Simulation summary

Q: What does PBE0+SOC give for BeSeTe2Zn2 (space group Cm)?
A: The ΔE_mix vs. P3m1 BeZn2Te3 and P3m1 BeZn2Se3 is 34.72 meV per atom.